Simulation summary

KO3At (R3c) / PBEsol0 / mean atomic volume 16.2 A^3/atom
B<sub>4</sub>PAsSb<sub>2</sub> (No. 121) / HSE12 / calculated energy gap 1.52 eV
HfIrGa<sub>5</sub> (No. 123) / r2SCAN+SOC / DOS within ~0.2 eV of E<sub>F</sub> 0.345 states/eV per atom
InGaSTe<sub>2</sub> (No. 9) / PET-OMat-S (machine-learned potential) / Voigt–Reuss–Hill shear modulus 12.46 GPa / Hill-averaged Young's modulus 30.08 GPa / maximum zone-centre phonon frequency ω<sub>max</sub> of the modelled cell 346.9 cm-1 / Ga<sub>2</sub>STe<sub>2</sub>–In<sub>2</sub>STe<sub>2</sub> mixing energy (Cc endmembers as reference) 2.183 meV atom⁻¹ / Poisson's ratio (Voigt–Reuss–Hill average) 0.207 / longitudinal wave velocity of the polycrystalline aggregate 2.664 km s⁻¹
W<sub>6</sub>GeSi<sub>2</sub> (No. 189) / PET-OMat-S (machine-learned potential) / mean atomic volume 15.1 A^3/atom
Li2Ba2PAs (P-6m2) / SCAN+rVV10 / hole eff. mass (directional harmonic avg.) 0.333 m_0
BaSn<sub>2</sub>O<sub>3</sub> (No. 74) / HSE06 / formation energy per atom -1.80 eV atom⁻¹
ordered Ta<sub>0.5</sub>Nb<sub>0.5</sub>Pt<sub>2</sub>Al<sub>3</sub> (No. 139) / r²SCAN / mean atomic volume 15.3 A^3/atom